Within HSE06 on r2SCAN geometries, an In atom (bonded to 5 O; 2.68 Å from the defect) at an O vacancy holding one H (charge -1; as H on metal; the missing O was bonded to 1 In, 1 Ga and 1 Zn; nearest metals Zn at 1.5 Å, Ga at 1.9 Å, In at 2.2 Å, Zn at 2.7 Å and In at 3.1 Å) in amorphous InGaZnO₄ with a low mass density of 5.24 g cm⁻³ (remark: such values missed their lab check, which had only other elements; a learned potential made the glass; metals trap two of the electrons, and in HSE06 such forms are almost never as stable as charge +1; the sign means little, as η is near 1) is found to have a ¹¹⁵In quadrupole coupling C_Q (eQV_zz/h) of 190 MHz.